First-principles data

r2SCAN predicts that an O atom (neighbours Ga at 1.80 Å (which has 4 O), Zn at 1.89 Å (4 O), In at 2.19 Å (6 O); 3.69 Å from the defect) at interstitial H (charge -1; as H on metal; nearest metals Zn at 1.7 Å, In at 1.8 Å, Ga at 2.8 Å, Ga at 2.9 Å and Ga at 3.4 Å) in amorphous InGaZnO_x (In/Ga/Zn molar ratio 1/4/1) (remark: not checked against measurements; a learned potential made the glass; usually not the lowest form at this charge; without the cell's charged background, about 0.2 eV higher per unit of positive charge; with the core hole its sign may differ) has a ΔEB(O 1s, initial state) with respect to the pristine-film O average of -0.60 eV and an initial-state O 1s core-level shift (CLS) from the same atom's binding energy in the pristine structure of 0.50 eV.
r2SCAN gives an O atom (bonded to 2 Ga and 2 Zn; 3.46 Å from the defect) at interstitial H (charge -1; as H on metal; nearest metals Ga at 1.6 Å, Ga at 2.0 Å, Ga at 2.5 Å, Ga at 3.1 Å and Zn at 3.4 Å) in Ga-Zn-O in the amorphous phase (Ga:Zn at. ratio 2:1) (remark: not checked against measurements; a learned potential made the glass; usually not the lowest form at this charge; without the cell's charged background, about 0.2 eV higher per unit of positive charge; with the core hole its sign may differ) a ΔEB(O 1s, initial state) with respect to the pristine-film O average of -0.23 eV and an initial-state O 1s core-level shift (CLS) from the same atom's binding energy in the pristine structure of 0.03 eV.
r2SCAN gives an O atom (bonded to 4 In; 3.87 Å from the defect) at an O vacancy (charge 0; the missing O was bonded to 3 In; nearest metals In at 1.7 Å, In at 2.3 Å, In at 2.5 Å, In at 3.0 Å and In at 3.2 Å) in In-Zn-O in the amorphous phase (In:Zn at. ratio 2:1) (remark: not checked against measurements; a learned potential made the glass; the structure isn't a minimum in HSE06; with the core hole its sign may differ) a ΔEB(O 1s, initial state) with respect to the pristine-film O average of 0.54 eV and an initial-state O 1s core-level shift (CLS) from the same atom's binding energy in the pristine structure of 0.02 eV.
r2SCAN predicts that an O atom (neighbours Ga at 1.81 Å (which has 4 O), Ga at 1.90 Å (4 O), Zn at 1.93 Å (3 O); 2.77 Å from the defect) at an O vacancy holding one H (charge +1; as H on metal; the missing O was bonded to 2 Ga and 1 Zn; nearest metals Ga at 1.6 Å, Zn at 2.3 Å, Ga at 2.8 Å, Ga at 2.8 Å and Ga at 3.2 Å) in Ga-Zn-O in the amorphous phase (Ga:Zn at. ratio 5:1) (remark: not checked against measurements; a learned potential made the glass; without the cell's charged background, about 0.2 eV higher per unit of positive charge; with the core hole its sign may differ) has a ΔEB(O 1s, initial state) with respect to the pristine-film O average of 0.61 eV and an initial-state O 1s core-level shift (CLS) from the same atom's binding energy in the pristine structure of 0.51 eV.
r2SCAN predicts that an O atom (bonded to 3 Ga; 2.83 Å from the defect) at interstitial H (charge -1; as a hydroxyl; nearest metals Ga at 2.2 Å, Ga at 2.3 Å, In at 2.7 Å, Ga at 3.3 Å and Ga at 3.6 Å) in In-Ga-O in the amorphous phase (In:Ga at. ratio 1:5) (remark: not checked against measurements; a learned potential made the glass; the structure isn't a minimum in HSE06; it may ionize in a larger cell; metals trap two of the electrons, and in HSE06 such forms are almost never as stable as charge +1; without the cell's charged background, about 0.2 eV higher per unit of positive charge; with the core hole its sign may differ) has a ΔEB(O 1s, initial state) with respect to the pristine-film O average of -0.02 eV and an initial-state O 1s core-level shift (CLS) from the same atom's binding energy in the pristine structure of -0.19 eV.
r2SCAN predicts that an O atom (bonded to 1 Ga and 2 Zn; to 2 Ga and 2 Zn without the defect; 2.97 Å from the defect) at an O vacancy (charge 0; the missing O was bonded to 2 Ga and 1 Zn; nearest metals Zn at 1.5 Å, Ga at 1.6 Å, Ga at 2.5 Å, Zn at 3.0 Å and Ga at 3.3 Å) in amorphous Ga-Zn oxide (Ga:Zn = 1:1) (remark: not checked against measurements; a learned potential made the glass; with the core hole its sign may differ) has a ΔEB(O 1s, initial state) with respect to the pristine-film O average of -0.16 eV and an initial-state O 1s core-level shift (CLS) from the same atom's binding energy in the pristine structure of -0.13 eV.
r2SCAN predicts that an O atom (neighbours Ga at 1.91 Å (which has 4 O), Ga at 1.92 Å (4 O), In at 2.28 Å (5 O), In at 2.38 Å (6 O)) in amorphous InGaZnO_x (In/Ga/Zn molar ratio 1/2/1) (defect-free quenched configuration #5) (remark: not checked against measurements; a learned potential made the glass) has a ΔEB(O 1s, initial state) with respect to the pristine-film O average of 0.80 eV.
r2SCAN predicts that an O atom (bonded to 3 In; 2.95 Å from the defect) at interstitial H (charge -1; as H on metal; nearest metals Zn at 1.6 Å, In at 1.9 Å, Zn at 2.5 Å, Ga at 3.5 Å and Ga at 3.5 Å) in amorphous InGaZnO4 (a-InGaZnO4) (remark: not checked against measurements; a learned potential made the glass; usually not the lowest form at this charge; without the cell's charged background, about 0.2 eV higher per unit of positive charge; with the core hole its sign may differ) has a ΔEB(O 1s, initial state) with respect to the pristine-film O average of -0.32 eV and an initial-state O 1s core-level shift (CLS) from the same atom's binding energy in the pristine structure of -0.21 eV.
r2SCAN gives an O atom (bonded to 2 In and 1 Ga; to 3 In and 1 Ga without the defect; 3.21 Å from the defect) at an O vacancy (charge +2; the missing O was bonded to 2 In and 1 Ga; nearest metals Ga at 1.9 Å, In at 2.5 Å, In at 2.8 Å, In at 3.2 Å and In at 3.6 Å) in In-Ga-O in the amorphous phase (In:Ga at. ratio 2:1) (remark: not checked against measurements; a learned potential made the glass; includes a lasting rearrangement of the glass; without the cell's charged background, about 0.2 eV higher per unit of positive charge; with the core hole its sign may differ) a ΔEB(O 1s, initial state) with respect to the pristine-film O average of -0.33 eV and an initial-state O 1s core-level shift (CLS) from the same atom's binding energy in the pristine structure of -0.46 eV.